Simulation summary

rev-vdW-DF2 predicts that a single Sb adatom on bare α-Al2O3(0001) (remark: the same calculation in r2SCAN+rVV10 missed its lab check on barriers) has a hopping diffusion barrier E_hop along the lowest-barrier direction of 0.499 eV.
r2SCAN ΔSCF on r2SCAN+rVV10 geometries predicts that a Cl atom (in Cl3Hf; bonded to Hf) of reacted HfCl4 (split into Cl3Hf (on O and Y) and Cl (on Y)) on clean Y₂O₃(111) (bixbyite, space group Ia-3) (surface concentration Γ = 0.52 nm⁻²) (remark: not checked against measurements; other products may be lower) has a Cl 2p3/2 binding energy shift relative to Cl bonded to Hf in gas-phase HfCl₄ of -3.53 eV, an initial-state component of the Cl 2p3/2 binding energy shift with respect to Cl bound to Hf in gaseous HfCl₄ of -2.56 eV and a final-state effect on the Cl 2p3/2 core-electron binding energy shift from Cl bonded to Hf in gaseous HfCl₄ of -0.97 eV.
HSE06 ΔSCF on r2SCAN+rVV10 geometries predicts that an N atom (bonded to 2 C and Zr) of intact adsorbed ZrCp(NMe2)3 on bare monoclinic HfO2(-111) (coverage 0.76 per nm²) (remark: its lab check passed, but had no case like this) has a BE(N 1s) relative to E_vac of the surface prior to adsorption (single-line experimental calibration) of 402.49 eV.
rev-vdW-DF2 with spin-orbit coupling gives an antiparallel bilayer of H-WTe2 on HfS2 in AbC AcA stacking (stacking sequence read from the bottom up, capital letters denote anions, lattice-matched by strain) (remark: not checked against measurements; rough, as the gap is nearly or fully closed) a valence band edge Ev(K) relative to the vacuum above the top surface of -4.678 eV, a proportion of the valence-band-edge state localised in layer 1 from the bottom of 1 %, a proportion of the valence-band-edge state localised in layer 2 from the bottom of 99 %, an E_CBM(M) − E_vac (top side) of -4.904 eV, a projected weight of the lowest-energy conduction band state on layer 1 from the bottom of 98 % and a projected weight of the lowest-energy conduction band state on layer 2 from the bottom of 2 %.
r2SCAN predicts that Al on Zn's site next to Na on Zn's site in zinc-blende ZnS [F-43m] (charge 0, Cs symmetry, local vibrational mode: the 3rd highest of 5 found about its light atoms) (remark: the defect has a further local mode, which wasn't calculated) has a fraction of the mode's kinetic energy localized on the defect's Al atom of 0.57, a KE(S)/KE(mode) for S at 2.29 Å from defect Al (higher ratio of 2 such atoms) of 0.18, a proportion of the vibrational mode's kinetic energy carried by an S neighbour 2.29 Å away from the Al of the defect (lesser share of 2 such neighbours) of 0.18 and a displacement angle θ relative to ⟨110⟩ (defect Al) of 0 deg.
HSE06 gives P on Si's site next to a vacancy of Hf in HfSiO4 [I41/amd] (charge 0, spin 1/2, about C1 symmetry, nucleus: O with 1 Si at 1.63 Å and 2 Hf at 2.11 to 2.26 Å, 2.85 Å from the atom with the most spin) (remark: this charge is never the stable one) a ¹⁷O A-tensor eigenvalue of smallest magnitude of -0.41 MHz, an intermediate-magnitude principal value of the ¹⁷O hyperfine tensor of -0.51 MHz, a ¹⁷O A-tensor eigenvalue of largest magnitude of -9.23 MHz and an A_iso^core(¹⁷O) of 2.13 MHz.
DD-PBE0 on HSE06 geometries gives an aluminum–beryllium defect pair (Al_B–Be_B) in hexagonal boron nitride (at the measured lattice, charge +1, spin 1, about C1 symmetry, nucleus: B with 3 N at 1.42 to 1.44 Å, 3.18 Å from the atom with the most spin) a ¹¹B isotropic HFCC of -11.6 MHz, an axial part b of the boron-11 hyperfine tensor (where A∥ = a + 2b) of -1.90 MHz, a ¹¹B nuclear quadrupole coupling eQV_zz/h of 3.73 MHz and a Voronoi atomic spin population ρ of -0.025 electrons.
HSE06 gives an O vacancy near the interface of amorphous La2O3 on amorphous HfO2 (1.2 Å into the amorphous La2O3 from interface 1, total charge +1, reaction: H in the O vacancy → the vacancy + H on a nearby anion) (remark: one path at one site in one model; an end point may not be fully relaxed; may include a change elsewhere in the stack; the path dips below its start; not checked against measurements) an energy barrier from the initial state to the transition state of 2.61 eV and an energy of reaction (final minus initial state) of 2.26 eV.
r2SCAN+rVV10 gives an isolated W adatom on Cu(100) covered with 0.25 ML of C (remark: functionals disagree on its spin; the added element's arrangement is assumed) a shortest interatomic distance to C at the top of the lowest hopping barrier of 1.84 angstrom, a perpendicular height at the transition state for the most favourable hop, referenced to the clean surface's highest atom of 1.52 angstrom, a Bader charge in the transition state (TS) of the easiest hop of 0.69 e and a magnitude of the adatom's Hirshfeld magnetic moment (spin only) at the easiest hop's transition state of 2.03 μ_B.
PBE0-D3(BJ)//ωB97X-D3(BJ) gives the gas-phase addition Mo((CH3)3CN)2Cl2 + H2 → MoH((CH3)3CNH)((CH3)3CN)Cl2 (remark: not checked against measurements) a ΔH‡ (298 K, singlet path, vs. separated reactants) of 133.2 kJ mol⁻¹.
DD-r2SCAN predicts that Li on Zn's site next to Sn on Zn's site in wurtzite ZnO [P63mc] (in its lowest form at each charge) (remark: not checked against measurements) has a min eig(Pij), elastic dipole tensor, q = +1, EF − E_VBM = 0 (positive for expansion) of 1.8 eV, an intermediate principal value of the elastic dipole tensor (positive = expansive) for charge state +1, Fermi level at the VBM of 9.2 eV and a largest elastic dipole eigenvalue at charge +1, Fermi energy at the valence-band maximum (positive if the lattice expands) of 9.4 eV.
optB88-vdW//rev-vdW-DF2 predicts that the transfer of one hydrogen atom from CH₃OH* to the surface, leaving CH₂OH*, on Ir(211) initially covered with 1.6 EtCp groups/nm² (slab cell with a surface area of 1.82 nm²) (remark: not checked against measurements) has a ΔrE for separately adsorbed species of -0.63 eV.